Calculated properties

Q: What does r²SCAN ΔSCF give for an Os atom occupying a Cd lattice site (OsCd) in sphalerite-type cadmium(II) telluride (charge +2, atom: Cd with 4 Te at 2.81 to 2.98 Å, 4.6 Å from the defect) (remark: such values missed their lab check, which had only other elements)?
A: The core-level Cd 3d binding-energy shift (relative to the perfect crystal) is 0.49 eV, the initial-state part of the Cd 3d shift (relative to the perfect crystal) is 0.55 eV and the final-state (screening) part of the Cd 3d shift (relative to the perfect crystal) is -0.06 eV.